Computed values

Calculations on YMg5Zr4 (Cmmm) with r2SCAN yield a calculated density of 3.98 g cm⁻³, a formation energy with respect to competing phases of 50 meV atom⁻¹, a cohesive energy (E_coh) of 3.54 eV/atom and a DOS at EF of 0.81 per eV per atom.

Calculations on Lu2CuMnO6 (P21/c) with r²SCAN+U yield a calculated density of 8.86 g cm⁻³ and a formation energy with respect to competing phases of 28 meV atom⁻¹.

Calculations on MgCd2Sb2 (P42/nmc) with r²SCAN+rVV10 yield a calculated density of 5.50 g cm⁻³, a formation energy with respect to competing phases of 21 meV atom⁻¹ and a cohesive energy (E_coh) of 2.20 eV/atom.

With r²SCAN+D4, we obtain for NbSi2P4 (R3m) a calculated density of 3.36 g cm⁻³ and a DOS at EF of 0.317 per eV per atom.

Calculations on AlOs2O6 (P42/mnm) with r2SCAN yield a calculated density of 9.32 g cm⁻³, a cohesive energy (E_coh) of 5.77 eV/atom and a DOS at EF of 0.308 per eV per atom.

With r2SCAN, we obtain for Ti4Si2N7 (R-3m) a calculated density of 4.41 g cm⁻³, a cohesive energy (E_coh) of 6.34 eV/atom and a DOS at EF of 0.243 per eV per atom.

Calculations on Ga2HfS4 (P3m1) with r²SCAN+rVV10 yield a calculated density of 4.78 g cm⁻³, a formation energy with respect to competing phases of 4 meV atom⁻¹ and a cohesive energy (E_coh) of 4.79 eV/atom.

With PBEsol, we obtain for Cs2Te3 (Cmc21) a calculated density of 5.07 g cm⁻³ and a formation energy with respect to competing phases of 14 meV atom⁻¹.

With r2SCAN, we obtain for CuTa3O8 (P-1) a calculated density of 7.46 g cm⁻³, a formation energy with respect to competing phases of 24 meV atom⁻¹ and a cohesive energy (E_coh) of 6.95 eV/atom.

Calculations on Sr9O7 (P-3m1) with r²SCAN+rVV10 yield a calculated density of 4.57 g cm⁻³, a formation energy with respect to competing phases of 63 meV atom⁻¹, a cohesive energy (E_coh) of 4.94 eV/atom and a DOS at EF of 0.17 per eV per atom.

Calculations on ZnBiSb (P41212) with r2SCAN yield a calculated density of 6.60 g cm⁻³, a formation energy with respect to competing phases of 53 meV atom⁻¹ and a cohesive energy (E_coh) of 2.10 eV/atom.

With r2SCAN, we obtain for Be6GeSi4O12 (I-43m) a calculated density of 3.14 g cm⁻³ and a cohesive energy (E_coh) of 6.16 eV/atom.

With r2SCAN, we obtain for InGaSe5 (Cc) a calculated density of 4.88 g cm⁻³, a formation energy with respect to competing phases of 37 meV atom⁻¹ and a cohesive energy (E_coh) of 3.02 eV/atom.

With r2SCAN, we obtain for NiSc4N3 (P63/mmc) a calculated density of 4.57 g cm⁻³, a formation energy with respect to competing phases of 128 meV atom⁻¹, a cohesive energy (E_coh) of 6.00 eV/atom and a DOS at EF of 0.16 per eV per atom.

With r²SCAN+U, we obtain for MgMnGe2O6 (R3) a calculated density of 5.48 g cm⁻³.

Calculations on VTcN4H4 (Pbcm) with r²SCAN+rVV10 yield a calculated density of 4.58 g cm⁻³, a formation energy with respect to competing phases of -18 meV atom⁻¹ and a cohesive energy (E_coh) of 4.56 eV/atom.

With r2SCAN, we obtain for Si2C (P42/ncm) a calculated density of 2.70 g cm⁻³, a formation energy with respect to competing phases of 231 meV atom⁻¹ and a cohesive energy (E_coh) of 5.62 eV/atom.

Calculations on ordered Hf0.2Ti0.8N (I4/m) with r2SCAN yield a calculated density of 7.32 g cm⁻³, a formation energy with respect to competing phases of 24 meV atom⁻¹, a cohesive energy (E_coh) of 6.82 eV/atom and a DOS at EF of 0.43 per eV per atom.

With rev-vdW-DF2, we obtain for Rh3InBi2 (P63/mcm) a calculated density of 11.03 g cm⁻³, a formation energy with respect to competing phases of 124 meV atom⁻¹ and a DOS at EF of 0.41 per eV per atom.

With r2SCAN, we obtain for FeRuSi2 (P21) a calculated density of 7.21 g cm⁻³, a formation energy with respect to competing phases of 28 meV atom⁻¹ and a cohesive energy (E_coh) of 5.53 eV/atom.

With r²SCAN+rVV10, we obtain for Si3O6At (C2/m) a calculated density of 3.32 g cm⁻³ and a formation energy with respect to competing phases of 56 meV atom⁻¹.

With r²SCAN+U+rVV10, we obtain for CrVO2(OH)2 (C2/m) a calculated density of 3.96 g cm⁻³ and a formation energy with respect to competing phases of 19 meV atom⁻¹.

With r²SCAN+U, we obtain for Bi3Fe2GaO9 (Cc) a calculated density of 8.49 g cm⁻³ and a formation energy with respect to competing phases of 21 meV atom⁻¹.

With r2SCAN, we obtain for ordered LiIn0.5Al0.5 (R-3m) a calculated density of 3.63 g cm⁻³, a formation energy with respect to competing phases of 21 meV atom⁻¹, a cohesive energy (E_coh) of 2.55 eV/atom and a DOS at EF of 0.16 per eV per atom.